Calculated properties

With HSE06 on r²SCAN+rVV10 geometries, we obtain for Ce:Hf0.5Zr0.5O2 in the non-polar Pbcn phase, 6.25% Ce on cation sites (on a (001) polar-phase template at 0% epitaxial strain, in its own energetically favored orientation, one Hf15Zr15Ce2O64 quasirandom configuration) (remark: not checked against measurements) a relative energy with respect to the ferroelectric Pca2_1 film of 34.9 meV per formula unit.

With r²SCAN+rVV10, we obtain for tetrakis(dimethylamido)hafnium adsorbed on a full inhibitor layer of trimethoxy(propyl)silane (bound by Si(nPr)(OMe)3 → SiC5H13O2* + CH2O* + ½ H2; 2.0 per nm²) on clean W(110) (1.48 nm² surface unit cell) (remark: not checked against measurements; the inhibitors move aside, over an unknown barrier) an adsorption energy for molecular (undissociated) adsorption, negative if favorable of -0.89 eV.

Calculations on GaN (P63mc) with Se on 1.39% of the N sites (6.1×10²⁰ cm⁻³) (periodic array of neutral dopants, at the undoped r2SCAN lattice, no spin-orbit coupling) with r2SCAN meta-GGA (remark: the same calculation in HSE06 missed its lab check) yield a calculated shift in bandgap energy from the undoped to the doped crystal (host-like band edges) of -0.005 eV.

With RPBE//rev-vdW-DF2, we obtain for the reaction 1/2 [IrCl3]2(g) + 1/2 B2H6(g) → Ir(s) + BCl3(g) + 3/2 H2(g) (remark: this method missed its lab check, putting depositions too far uphill) an electronic contribution to the reaction energy of -2.99 eV, a Gibbs reaction energy at 200 °C, all gases at 1 bar each of -4.00 eV, a Gibbs reaction energy at 300 °C, all gases at 1 bar each of -4.17 eV and a Gibbs reaction energy at 400 °C, all gases at 1 bar each of -4.34 eV.

Calculations on Pca2₁ HfO2 with Ce on 12.5% of cation sites, the dopants filling neighbouring cation planes one after another along a (Hf28Ce4O64 cell, zero applied stress, homogeneous P reversal with polar → spacer and spacer → polar layer transformation) with HSE06 on r²SCAN+rVV10 geometries (remark: another path to the same state is lower) yield a calculated bandgap (at the transition state) of 4.08 eV.

Calculations on one N atom replacing one O atom in amorphous In-Ga oxide (In:Ga atomic ratio 1:1) (charge 0, bonds r(Ga–N) = 1.90 Å and 1.91 Å, r(In–N) = 2.19 Å) with r2SCAN meta-GGA (remark: a learned potential made the glass) yield an atoms-in-molecules (AIM) charge on that nitrogen atom of -1.16 e.

Calculations on substitutional S at the Ir site 0.6 Å below the Si-terminated IrSi(011) surface (lattice constants ordered b < a < c, sulfur displaced from the site upon relaxation) with RPBE on rescaled rev-vdW-DF2 geometries (remark: the same calculation in rev-vdW-DF2 missed its lab check on pure metals) yield a substitutional formation energy E_f (μ_S from gaseous H2S minus H2, μ_Ir from bulk solid Ir) of 0.72 eV.

With r²SCAN+rVV10//rev-vdW-DF2, we obtain for the reaction Hf(NH2)Br* → Hf(HBr)(NH)* on Hf/N-terminated HfN(100) (remark: the same calculation in rev-vdW-DF2 missed its lab check; the program warned about an electronic state; probably too high; only an estimate, as no saddle converged) a forward activation barrier from the adsorbed reactant of 3.18 eV.

Calculations on the gas-phase reaction InEt2(hmds) + H2O → InEt(hmds)(OH) + C2H6 (hmds: bis(trimethylsilyl)amido) with CCSD(T)//PBE0-D3(BJ) (remark: not checked against measurements) yield a heat of reaction at 298 K (ΔH, negative if exothermic) of -59.1 kJ/mol.

With BEEF-vdW on rescaled rev-vdW-DF2 geometries, we obtain for Cu in place of one Si atom 3.1 Å below the Ni-terminated δ-Ni2Si(100) surface (axes b < a < c) (remark: the same calculation in rev-vdW-DF2 missed its lab check on pure metals; the clean slab may be magnetic) a substitutional energy of Cu at the Si site (μ_Cu and μ_Si from the pure solids) of 1.79 eV.

Calculations on a Si dangling bond (backed by two N and one O) near the interface of Si2N2O on Si(001) (3.4 Å into the amorphous Si2N2O from interface 2, total charge 0, reaction: Si-H + H′2 → Si-H′ + HH′) with HISS (remark: one path at one site in one model; not checked against measurements) yield an Ea (forward) of 2.61 eV, a backward barrier of 2.61 eV and a reaction energy ΔEr (EFS − EIS) of 0.00 eV.

With B2GP-PLYP-D3(BJ)//ωB97X-D3(BJ), we obtain for the gas-phase dissociative ionization e⁻ + GeH2(NMe2)2 → GeH2(NMe2) + NMe2⁺ + 2 e⁻ (remark: not checked against measurements; a ground state's spin is unsure; the ion is taken intact, though it has a lower isomer) a 0 K thermochemical limit for the reaction of 11.84 eV.